DFT results

* bare Ni(111), ordered monolayer of the carboxylic acid C5H10O2 (R-COOH → RCOO* + ½ H2, R = butyl), 4.81 molecules per nm², 1 per cell: BEEF-vdW on rev-vdW-DF2 geometries (remark: not checked against measurements; uncertain by about 0.2 μB) FM slab spin moment difference, coated minus uncoated 0.2 μB per molecule
* bare Co(0001), ordered monolayer of the carboxylic acid C13H10O2 (R-COOH → RCOO* + ½ H2, R = biphenyl-4-yl), 3.17 molecules per nm², 1 per cell: optB88-vdW on rev-vdW-DF2 geometries (remark: not checked against measurements; uncertain by about 0.2 μB) FM slab spin moment difference, coated minus uncoated -0.1 μB per molecule